First-principles data

Formula  Space group  Theory  Result
Cu2CdSiSe3S  Cm  DFT-r2SCAN  elastic constant (C11) 115 GPa; elastic constant (C12) 40.3 GPa; elastic constant (C13) 58.8 GPa; elastic constant (C22) 120 GPa; elastic constant (C23) 57.5 GPa; elastic constant (C33) 86.8 GPa
ordered Mg2PdIn0.5Ga0.5  P-6m2  DFT-r2SCAN  shear modulus 34.5 GPa; Young's modulus 90.1 GPa; Poisson ratio 0.31; density 5.42 g/cm³; hydrostatic bulk modulus 75.4 GPa; universal anisotropy index 0.22
Sc3Te2Se2  C2/m  r2SCAN+rVV10  volume 25.6 Å³/atom
TaNb2Ru  P4/mmm  DFT-r2SCAN  states at Fermi level with spin-orbit coupling 0.44 per eV per atom; cohesive energy with spin-orbit coupling 6.82 eV/atom
La6P5F  C2/m  r2SCAN+rVV10  states at the Fermi level per eV per atom of its element (La 5d) 0.46; states at the Fermi level per eV per atom of its element (La 4f) 0.060; states at the Fermi level per eV per atom of its element (P 3p) 0.064; states at the Fermi level per eV per atom of its element (F 2p) 0.022
La3Rh2Ga9  Immm  DFT-r2SCAN  volume 19.2 Å³/atom
Na5TaS4Cl2  Amm2  DFT-HSE06  calculated band gap 3.64 eV
NaEuP2S6  P-1  DFT-r2SCAN  resistivity times mean free path along worst axis 231 ×10⁻¹⁶ Ω m²; spin polarisation of current 98 %
C12H12N2O4  P-1  r2SCAN+rVV10  elastic constant (C44) 12.5 GPa; elastic constant (C55) 11.6 GPa; elastic constant (C66) 6.7 GPa; elastic constant (C14) 0.4 GPa; elastic constant (C15) 0.8 GPa; elastic constant (C16) 1.2 GPa
MoNi5  P-62m  DFT-r2SCAN  plasma frequency 3.16 eV; rms Fermi velocity 1.97 ×10⁵ m/s; resistivity times mean free path 10.6 ×10⁻¹⁶ Ω m²; lowest plasma frequency 3.06 eV; highest plasma frequency 3.35 eV; resistivity times mean free path along best axis 9.96 ×10⁻¹⁶ Ω m²
ordered BiGa0.5Al0.5O3  P21/c  DFT-HSE06  calculated least direct gap 4.00 eV; calculated band gap with spin-orbit coupling 3.10 eV; calculated least direct gap with spin-orbit coupling 3.37 eV
Ta2FeIr9  P4/mmm  DFT-r2SCAN  mean Bader basin volume (Ta) 11.0 Å³; mean Bader basin volume (Fe) 9.3 Å³; mean Bader basin volume (Ir) 15.9 Å³
LiSO3F  C2/m  r2SCAN+rVV10 shifted to the HSE06 gap  onset of direct absorption at 1 per μm 9.24 eV; calculated onset above band gap 1.06 eV; onset of direct absorption at 10 per μm 9.87 eV; direct absorption at 589 nm 0.00 per μm; efficiency of an ideal solar cell 0.5 μm thick by direct absorption 0.0 %
LiInZrS4  Imma  DFT-r2SCAN  mean electron effective mass 0.51 m_e
NbVPd4  C2/m  DFT-r2SCAN  elastic constant (C44) 78.5 GPa; elastic constant (C55) 36.5 GPa; elastic constant (C66) 93.3 GPa; elastic constant (C15) 17.4 GPa; elastic constant (C25) -32.6 GPa; elastic constant (C35) -31.0 GPa
Li3Au3Zn2  Immm  DFT-r2SCAN  nearest neighbours (Au–Zn) 2.68 Å; nearest neighbours (Li–Zn) 2.73 Å; nearest neighbours (Li–Au) 2.74 Å
Zn3In4  P6/mmm  DFT-r2SCAN  wavelength (dip in reflectance) 720 nm; reflectance (dip in reflectance) 84 %
Sr5CaSe6  C2/m  r2SCAN+rVV10  mean Bader charge (Sr) 1.50 e; mean Bader charge (Ca) 1.52 e; mean Bader charge (Se) -1.50 e
LiCuV4O12  C2  DFT-HSE06  calculated least direct gap 2.25 eV
MnPd6Ag3  P21/m  DFT-r2SCAN  net magnetic moment 0.00 μB/atom
Pd(BF4)F  C2/c  r2SCAN+rVV10 shifted to the HSE06 gap  refractive index at 589 nm (perpendicular to the bc plane) 1.48; refractive index at 589 nm (along b) 1.58; refractive index at 589 nm (along c) 1.88
Sc4Ge3  I-43d  DFT-r2SCAN  permittivity at 633 nm (ε1) 4.8; permittivity at 633 nm (ε2) 18
CaZn2GaSi  I-4m2  DFT-r2SCAN  states at the Fermi level per eV per atom of its element (Ca 3d) 0.20; states at the Fermi level per eV per atom of its element (Zn 3d) 0.009; states at the Fermi level per eV per atom of its element (Ga 4s) 0.076; states at the Fermi level per eV per atom of its element (Ga 4p) 0.28; states at the Fermi level per eV per atom of its element (Si 3p) 0.20
FrRbNaSb  P-3m1  r2SCAN+rVV10 shifted to the HSE06 gap  refractive index at 589 nm (across c) 2.61; refractive index at 589 nm (along c) 2.92